two-atom system of uncharged Tc and Rh in free space, lowest unrestricted SCF solution located | scalar-relativistic ωB97M-V (remark: unlike r2SCAN's) | number of excess majority-spin electrons at a distance of 0.35 Å 2 | number of excess majority-spin electrons at a distance of 0.6 Å 4 | number of excess majority-spin electrons at a distance of 1.3 Å 0.00 | number of excess majority-spin electrons at a distance of 1.8 Å 0.00
an isolated pair of neutral Te and Xe atoms, lowest electronic state found, spin-unrestricted | scalar-relativistic r2SCAN | number of excess majority-spin electrons at a distance of 1.1 Å 0.00 | number of excess majority-spin electrons at a distance of 1.2 Å 0.00 | number of excess majority-spin electrons at a distance of 1.3 Å 0.00 | number of excess majority-spin electrons at a distance of 1.4 Å 0.00 | number of excess majority-spin electrons at a distance of 1.5 Å 0.00 | number of excess majority-spin electrons at a distance of 1.6 Å 0.00
two-atom system of uncharged S and Pb in free space, lowest unrestricted SCF solution located | scalar-relativistic LDA (remark: unlike r2SCAN's) | number of excess majority-spin electrons at a distance of 0.45 Å 2
an isolated pair of neutral P and Hf atoms, lowest electronic state found, spin-unrestricted | scalar-relativistic ωB97M-V (remark: unlike r2SCAN's) | number of excess majority-spin electrons at a distance of 1.2 Å 1
two-atom system of uncharged Be and Se in free space, lowest unrestricted SCF solution located | scalar-relativistic r2SCAN | number of excess majority-spin electrons at a distance of 1.5 Å 0.00 | number of excess majority-spin electrons at a distance of 1.6 Å 0.00
an isolated pair of neutral He and Zr atoms, lowest electronic state found, spin-unrestricted | scalar-relativistic ωB97M-V (remark: unlike r2SCAN's) | number of excess majority-spin electrons at a distance of 0.1 Å 4 | number of excess majority-spin electrons at a distance of 0.2 Å 4 | number of excess majority-spin electrons at a distance of 0.25 Å 4 | number of excess majority-spin electrons at a distance of 0.5 Å 2 | number of excess majority-spin electrons at a distance of 0.6 Å 2 | number of excess majority-spin electrons at a distance of 1.1 Å 2
two-atom system of uncharged Sb and Bi in free space, lowest unrestricted SCF solution located | scalar-relativistic r2SCAN | number of excess majority-spin electrons at a distance of 0.4 Å 4 | number of excess majority-spin electrons at a distance of 0.45 Å 2 | number of excess majority-spin electrons at a distance of 0.5 Å 0.00 | number of excess majority-spin electrons at a distance of 0.6 Å 4 | number of excess majority-spin electrons at a distance of 0.7 Å 2 | number of excess majority-spin electrons at a distance of 0.8 Å 4
two-atom system of uncharged S and Zr in free space, lowest unrestricted SCF solution located | scalar-relativistic CCSD(T) (remark: less sure, as one determinant describes the pair poorly; unlike r2SCAN's) | number of excess majority-spin electrons at a distance of 1.1 Å 2 | number of excess majority-spin electrons at a distance of 1.2 Å 2
an isolated pair of neutral B and Ta atoms, lowest electronic state found, spin-unrestricted | scalar-relativistic r2SCAN (remark: spin-contaminated, so the true ground state's may differ) | number of excess majority-spin electrons at a distance of 0.25 Å 0.00 | number of excess majority-spin electrons at a distance of 0.3 Å 0.00 | number of excess majority-spin electrons at a distance of 0.35 Å 0.00 | number of excess majority-spin electrons at a distance of 0.7 Å 0.00 | number of excess majority-spin electrons at a distance of 0.8 Å 0.00
two-atom system of uncharged Sn and Xe in free space, lowest unrestricted SCF solution located | scalar-relativistic Hartree-Fock (remark: unlike r2SCAN's) | number of excess majority-spin electrons at a distance of 0.7 Å 4
two-atom system of uncharged Te and Re in free space, lowest unrestricted SCF solution located | scalar-relativistic r2SCAN | number of excess majority-spin electrons at a distance of 1.1 Å 1 | number of excess majority-spin electrons at a distance of 1.2 Å 1 | number of excess majority-spin electrons at a distance of 1.3 Å 1 | number of excess majority-spin electrons at a distance of 1.4 Å 1 | number of excess majority-spin electrons at a distance of 1.5 Å 1 | number of excess majority-spin electrons at a distance of 1.6 Å 1
an isolated pair of neutral Al and V atoms, lowest electronic state found, spin-unrestricted | scalar-relativistic r2SCAN | number of excess majority-spin electrons at a distance of 2.2 Å 6
two-atom system of uncharged Hf and Au in free space, lowest unrestricted SCF solution located | scalar-relativistic LDA (remark: unlike r2SCAN's) | number of excess majority-spin electrons at a distance of 0.8 Å 1 | number of excess majority-spin electrons at a distance of 1.4 Å 1 | number of excess majority-spin electrons at a distance of 1.5 Å 1
two-atom system of uncharged Na and Nb in free space, lowest unrestricted SCF solution located | scalar-relativistic r2SCAN | number of excess majority-spin electrons at a distance of 0.2 Å 2 | number of excess majority-spin electrons at a distance of 0.25 Å 2 | number of excess majority-spin electrons at a distance of 0.3 Å 2 | number of excess majority-spin electrons at a distance of 0.35 Å 2 | number of excess majority-spin electrons at a distance of 0.4 Å 2 | number of excess majority-spin electrons at a distance of 0.45 Å 2
two-atom system of uncharged Sc and I in free space, lowest unrestricted SCF solution located | scalar-relativistic Hartree-Fock (remark: unlike r2SCAN's) | number of excess majority-spin electrons at a distance of 1.3 Å 4 | number of excess majority-spin electrons at a distance of 1.6 Å 0.00
two-atom system of uncharged Tc and Sb in free space, lowest unrestricted SCF solution located | scalar-relativistic r2SCAN | number of excess majority-spin electrons at a distance of 0.35 Å 2 | number of excess majority-spin electrons at a distance of 0.4 Å 2 | number of excess majority-spin electrons at a distance of 0.45 Å 2 | number of excess majority-spin electrons at a distance of 0.5 Å 6 | number of excess majority-spin electrons at a distance of 0.6 Å 2 | number of excess majority-spin electrons at a distance of 0.7 Å 0.00
two-atom system of uncharged Ga and Os in free space, lowest unrestricted SCF solution located | scalar-relativistic r2SCAN | number of excess majority-spin electrons at a distance of 0.35 Å 1 | number of excess majority-spin electrons at a distance of 0.4 Å 1 | number of excess majority-spin electrons at a distance of 0.45 Å 1 | number of excess majority-spin electrons at a distance of 0.5 Å 1 | number of excess majority-spin electrons at a distance of 0.6 Å 1 | number of excess majority-spin electrons at a distance of 0.7 Å 1
an isolated pair of neutral Cd and La atoms, lowest electronic state found, spin-unrestricted | scalar-relativistic r2SCAN | number of excess majority-spin electrons at a distance of 0.9 Å 3 | number of excess majority-spin electrons at a distance of 1.1 Å 1 | number of excess majority-spin electrons at a distance of 1.2 Å 1 | number of excess majority-spin electrons at a distance of 1.3 Å 1 | number of excess majority-spin electrons at a distance of 1.4 Å 1 | number of excess majority-spin electrons at a distance of 1.5 Å 3
an isolated pair of neutral Mg and Ca atoms, lowest electronic state found, spin-unrestricted | scalar-relativistic r2SCAN | number of excess majority-spin electrons at a distance of 2.4 Å 2 | number of excess majority-spin electrons at a distance of 2.6 Å 2 | number of excess majority-spin electrons at a distance of 2.8 Å 2 | number of excess majority-spin electrons at a distance of 3 Å 0.00 | number of excess majority-spin electrons at a distance of 3.25 Å 0.00 | number of excess majority-spin electrons at a distance of 3.5 Å 0.00
two-atom system of uncharged Br and Cd in free space, lowest unrestricted SCF solution located | scalar-relativistic r2SCAN | number of excess majority-spin electrons at a distance of 1.6 Å 1 | number of excess majority-spin electrons at a distance of 1.8 Å 1 | number of excess majority-spin electrons at a distance of 2 Å 1 | number of excess majority-spin electrons at a distance of 2.2 Å 1 | number of excess majority-spin electrons at a distance of 2.4 Å 1
an isolated pair of neutral Ar and Zn atoms, lowest electronic state found, spin-unrestricted | scalar-relativistic r2SCAN | number of excess majority-spin electrons at a distance of 1.8 Å 0.00 | number of excess majority-spin electrons at a distance of 2 Å 0.00 | number of excess majority-spin electrons at a distance of 2.2 Å 0.00 | number of excess majority-spin electrons at a distance of 2.4 Å 0.00 | number of excess majority-spin electrons at a distance of 2.6 Å 0.00 | number of excess majority-spin electrons at a distance of 2.8 Å 0.00
an isolated pair of neutral Ar and In atoms, lowest electronic state found, spin-unrestricted | scalar-relativistic LDA (remark: unlike r2SCAN's) | number of excess majority-spin electrons at a distance of 0.45 Å 1
two-atom system of uncharged Ca and Fe in free space, lowest unrestricted SCF solution located | scalar-relativistic MP2 (remark: less sure, as one determinant describes the pair poorly; unlike r2SCAN's) | number of excess majority-spin electrons at a distance of 1.8 Å 4
two-atom system of uncharged Mg and Ni in free space, lowest unrestricted SCF solution located | scalar-relativistic r2SCAN | number of excess majority-spin electrons at a distance of 1.3 Å 0.00 | number of excess majority-spin electrons at a distance of 1.4 Å 0.00 | number of excess majority-spin electrons at a distance of 1.5 Å 0.00 | number of excess majority-spin electrons at a distance of 1.6 Å 0.00 | number of excess majority-spin electrons at a distance of 1.8 Å 2 | number of excess majority-spin electrons at a distance of 2 Å 2
two-atom system of uncharged Kr and Hg in free space, lowest unrestricted SCF solution located | scalar-relativistic LDA (remark: unlike r2SCAN's) | number of excess majority-spin electrons at a distance of 0.45 Å 2 | number of excess majority-spin electrons at a distance of 0.7 Å 0.00
two-atom system of uncharged N and Br in free space, lowest unrestricted SCF solution located | scalar-relativistic ωB97M-V (remark: unlike r2SCAN's) | number of excess majority-spin electrons at a distance of 0.15 Å 0.00 | number of excess majority-spin electrons at a distance of 0.4 Å 2 | number of excess majority-spin electrons at a distance of 0.6 Å 0.00
two-atom system of uncharged Ar and As in free space, lowest unrestricted SCF solution located | scalar-relativistic r2SCAN | number of excess majority-spin electrons at a distance of 0.2 Å 3 | number of excess majority-spin electrons at a distance of 0.25 Å 3 | number of excess majority-spin electrons at a distance of 0.3 Å 3 | number of excess majority-spin electrons at a distance of 0.35 Å 1 | number of excess majority-spin electrons at a distance of 0.4 Å 3 | number of excess majority-spin electrons at a distance of 0.45 Å 3
two-atom system of uncharged La and Ir in free space, lowest unrestricted SCF solution located | scalar-relativistic r2SCAN | number of excess majority-spin electrons at a distance of 1.5 Å 0.00 | number of excess majority-spin electrons at a distance of 1.6 Å 0.00 | number of excess majority-spin electrons at a distance of 1.8 Å 0.00 | number of excess majority-spin electrons at a distance of 2 Å 0.00
an isolated pair of neutral Re atoms, lowest electronic state found, spin-unrestricted | scalar-relativistic r2SCAN | number of excess majority-spin electrons at a distance of 0.45 Å 2 | number of excess majority-spin electrons at a distance of 0.5 Å 0.00 | number of excess majority-spin electrons at a distance of 0.6 Å 2 | number of excess majority-spin electrons at a distance of 0.7 Å 4 | number of excess majority-spin electrons at a distance of 0.8 Å 4 | number of excess majority-spin electrons at a distance of 1.2 Å 2
two-atom system of uncharged C and F in free space, lowest unrestricted SCF solution located | scalar-relativistic r2SCAN | number of excess majority-spin electrons at a distance of 0.6 Å 1 | number of excess majority-spin electrons at a distance of 0.7 Å 1 | number of excess majority-spin electrons at a distance of 0.8 Å 1 | number of excess majority-spin electrons at a distance of 0.9 Å 1 | number of excess majority-spin electrons at a distance of 1 Å 1 | number of excess majority-spin electrons at a distance of 1.1 Å 1
two-atom system of uncharged Pd and Te in free space, lowest unrestricted SCF solution located | scalar-relativistic ωB97M-V (remark: unlike r2SCAN's) | number of excess majority-spin electrons at a distance of 0.5 Å 2
two-atom system of uncharged V and Y in free space, lowest unrestricted SCF solution located | scalar-relativistic CCSD(T) (remark: unlike r2SCAN's) | number of excess majority-spin electrons at a distance of 0.45 Å 2 | number of excess majority-spin electrons at a distance of 1.2 Å 2 | number of excess majority-spin electrons at a distance of 1.3 Å 2 | number of excess majority-spin electrons at a distance of 1.4 Å 2 | number of excess majority-spin electrons at a distance of 1.5 Å 2 | number of excess majority-spin electrons at a distance of 1.6 Å 2